Calculated properties

formula; symmetry; functional; position of the reflectivity dip [nm]; reflectance at the dip [%]
rubidium silver fluoride (RbAgF₃); I4/mcm; DFT (r2SCAN); 630; 60
YbCo4P12; Im-3; DFT (r2SCAN); 750; 33